Simulation summary

formula & symmetry & case & theory & result \\
\hline
In$_2$AlAg$_3$Pd$_3$Pt$_3$ & Cmm2 & - & r²SCAN & lowest Γ-point phonon frequency excluding acoustic modes (imaginary reported as negative) 72.98 1/cm \\
CdCu$_2$SiSSe$_3$ & Cm & under uniaxial strain of +0.8% in the [100] direction & PET-MAD-S 1.6+D3(BJ) (machine-learned potential) & lowest Γ-point phonon frequency excluding acoustic modes (imaginary reported as negative) 42.89 1/cm \\
ZrBa$_2$S$_2$Te$_2$ & I4/mmm & - & PET-OMat-S (machine-learned potential) & lowest Γ-point phonon frequency excluding acoustic modes (imaginary reported as negative) 47.40 1/cm \\
WPt2Cu & P4/mmm & -1.5% biaxial strain in the (100) plane & HSE06 & lowest Γ-point phonon frequency excluding acoustic modes (imaginary reported as negative) 107.9 1/cm \\
Ta$_2$V$_2$WCr intermetallic & P4mm & - & PET-OMat-S (machine-learned potential) & lowest Γ-point phonon frequency excluding acoustic modes (imaginary reported as negative) 45.97 1/cm \\
α-germanium monosulfide & - & +1.6% strain along the [001] axis, no transverse cell relaxation & r²SCAN+rVV10 & lowest Γ-point phonon frequency excluding acoustic modes (imaginary reported as negative) 42.67 1/cm \\
RbSnH (rubidium tin hydride) & Ama2 & same cell size and shape as KSnH & PBEsol & lowest Γ-point phonon frequency excluding acoustic modes (imaginary reported as negative) 51.21 1/cm \\
CaNbO$_3$ (calcium niobium oxide) & R3c & - & MACE-MPA-0 (machine-learned potential) & lowest Γ-point phonon frequency excluding acoustic modes (imaginary reported as negative) 144.2 1/cm \\
AgSrSCl & P4/nmm & - & r²SCAN+D3(BJ)-ATM & lowest Γ-point phonon frequency excluding acoustic modes (imaginary reported as negative) 45.05 1/cm; average ε$_∞$ 5.106; mean long-wavelength refractive index 2.260 \\
Sr$_2$HfS$_4$ (strontium hafnium sulfide) & I4/mmm & - & optPBE-vdW & lowest Γ-point phonon frequency excluding acoustic modes (imaginary reported as negative) -49.59 1/cm \\
SiC (silicon carbide) & Imm2 & (001) plane strained biaxially by +3% & r²SCAN & lowest Γ-point phonon frequency excluding acoustic modes (imaginary reported as negative) 328.3 1/cm \\
Pb2CGe & Fmm2 & - & SevenNet-0 (machine-learned potential) & lowest Γ-point phonon frequency excluding acoustic modes (imaginary reported as negative) 34.81 1/cm \\
BiCaPO$_6$ & P312 & - & MACE-MPA-0 (machine-learned potential) & lowest Γ-point phonon frequency excluding acoustic modes (imaginary reported as negative) 93.91 1/cm \\
ScInCu$_2$Se$_3$S & P1 & same cell size and shape as Cu$_2$InAlSe$_3$S & SevenNet-0 (machine-learned potential) & lowest Γ-point phonon frequency excluding acoustic modes (imaginary reported as negative) 33.03 1/cm \\
CoFBr & P2$_1$/m & same cell size and shape as CoFCl & r²SCAN+rVV10 & lowest Γ-point phonon frequency excluding acoustic modes (imaginary reported as negative) 81.08 1/cm \\
MgZrIrCo & F-43m & +3% biaxial strain in the (110) plane & MACE-MPA-0 (machine-learned potential) & lowest Γ-point phonon frequency excluding acoustic modes (imaginary reported as negative) 141.9 1/cm \\
Cu$_2$ZnGa$_2$Se$_5$ (copper zinc gallium selenide) & Cm & - & MACE-MPA-0 (machine-learned potential) & lowest Γ-point phonon frequency excluding acoustic modes (imaginary reported as negative) 47.98 1/cm \\
InGa5BP7 & R3m & - & PET-OMAD-S (machine-learned potential) & lowest Γ-point phonon frequency excluding acoustic modes (imaginary reported as negative) 39.87 1/cm \\
ordered CdSn$_{0.5}$Si$_{0.5}$As$_2$ & I$\bar{4}$2m & - & PET-MAD-S 1.6 (machine-learned potential) & lowest Γ-point phonon frequency excluding acoustic modes (imaginary reported as negative) 56.69 1/cm; average lattice thermal conductivity at room temperature 7.535 W/(m K); phonon thermal conductivity κ$_{ph}$ in the plane normal to c at room temperature 8.116 W/(m K); lattice thermal conductivity parallel to c (300 K) 6.373 W/(m K); isotopically pure lattice thermal conductivity κ$_{pure}$ at room temperature, averaged over x, y and z 7.697 W/(m K) \\
Sr6AsN & C2/m & -1% uniaxial strain along [100] & PBEsol & lowest Γ-point phonon frequency excluding acoustic modes (imaginary reported as negative) 51.67 1/cm \\
Pt$_2$Cu$_2$InSn intermetallic & I4mm & - & HSE06 & lowest Γ-point phonon frequency excluding acoustic modes (imaginary reported as negative) 74.76 1/cm \\
LaMoN$_3$ (lanthanum molybdenum nitride) & Ama2 & - & r²SCAN & lowest Γ-point phonon frequency excluding acoustic modes (imaginary reported as negative) 34.58 1/cm \\
TiVW$_2$ intermetallic & F$\bar{4}$3m & - & HSE06 & lowest Γ-point phonon frequency excluding acoustic modes (imaginary reported as negative) 169.8 1/cm \\
ZnHfPtPd intermetallic & F$\bar{4}$3m & - & PBEsol & lowest Γ-point phonon frequency excluding acoustic modes (imaginary reported as negative) 99.10 1/cm \\
BaSc$_2$AgZn intermetallic & I4mm & - & r²SCAN & lowest Γ-point phonon frequency excluding acoustic modes (imaginary reported as negative) 79.37 1/cm \\
Cd2Zn3Se3TeS & Cm & - & PBEsol & lowest Γ-point phonon frequency excluding acoustic modes (imaginary reported as negative) 36.18 1/cm \\
MoN (molybdenum mononitride) & P6$_3$/mmc & (11$\bar{2}$0) plane strained biaxially by +1.2% & HSE06 & lowest Γ-point phonon frequency excluding acoustic modes (imaginary reported as negative) 113.5 1/cm \\
YScAg intermetallic & I4mm & - & SevenNet-l3i5 (machine-learned potential) & lowest Γ-point phonon frequency excluding acoustic modes (imaginary reported as negative) 79.51 1/cm \\
Pb$_3$Mg$_2$S$_3$Se$_2$ & R$\bar{3}$m & (10$\bar{1}$0) plane strained biaxially by +1% & PBEsol & lowest Γ-point phonon frequency excluding acoustic modes (imaginary reported as negative) 34.78 1/cm \\
GaNbO$_4$ (gallium niobate) & P2/c & - & r²SCAN & lowest Γ-point phonon frequency excluding acoustic modes (imaginary reported as negative) 138.3 1/cm; average lattice thermal conductivity at room temperature 7.657 W/(m K); isotopically pure lattice thermal conductivity κ$_{pure}$ at room temperature, averaged over x, y and z 7.676 W/(m K) \\
BiSbO$_4$ (bismuth antimonate) & I4$_1$/a & - & PBEsol & lowest Γ-point phonon frequency excluding acoustic modes (imaginary reported as negative) 57.91 1/cm; average ε$_∞$ 6.076; mean long-wavelength refractive index 2.465; birefringence Δn (n$_e$ − n$_o$) -0.030 \\
VPd2Au & P4/mmm & +1.5% uniaxial strain along [100], other dimensions held & SevenNet-0 (machine-learned potential) & lowest Γ-point phonon frequency excluding acoustic modes (imaginary reported as negative) 71.37 1/cm \\